formula	case	functional	result
gaseous ZrCpH	name: (cyclopentadienyl)hydridozirconium	ωB97X-D3(BJ)	net Hirshfeld charge on the Zr atom 0.39 e; Cp ligand charge (Hirshfeld) -0.15 e; Hirshfeld charge on the terminal H atom bonded to the central Zr -0.25 e; Hirshfeld N$_{α}$ − N$_{β}$ for the Zr atom 1.73; Hirshfeld spin population on the Cp ligand 0.27; Hirshfeld spin on the terminal H bound directly to the central Zr 0.01
gaseous ZrCl2(NMe2)2	name: dichlorobis(dimethylamido)zirconium	ωB97X-D3(BJ)	net Hirshfeld charge on the Zr atom 0.62 e; min. signed Hirshfeld charge on one Cl atom -0.26 e; Hirshfeld charge of the most positive chlorine atom -0.24 e; q$_{Hirshfeld}$ per NMe2 ligand -0.06 e
gaseous ZrCl4(NCMe)⁻	doublet, in loosely held pieces, anion of: (acetonitrile)tetrachlorozirconium	ωB97X-D3(BJ)	net Hirshfeld charge on the Zr atom 0.36 e; charge on each chlorine atom by Hirshfeld partitioning -0.32 e; Hirshfeld N$_{α}$ − N$_{β}$ for the Zr atom 0.83; Hirshfeld spin population per Cl atom 0.04
gaseous Zr(NMe2)(OH)⁻	doublet, anion of: (dimethylamido)(hydroxo)zirconium	ωB97X-D3(BJ)	net Hirshfeld charge on the Zr atom -0.23 e; Hirshfeld (stockholder) charge on the dimethylamido moiety -0.44 e; Hirshfeld charge on the hydroxyl group -0.32 e; Hirshfeld N$_{α}$ − N$_{β}$ for the Zr atom 0.99; integrated spin density on the dimethylamido moiety (Hirshfeld partitioning) 0.01; Hirshfeld spin density on the hydroxide ligand 0.00